Simulation summary

EV93 predicts that RbAmCO₅ (space group P6₃/mmc, No. 194) has a maximum local spin moment of 4.388 μ_B. HSE predicts that InGaCrAlO₆ (space group R3, No. 146) has a maximum local spin moment of 2.582 μ_B.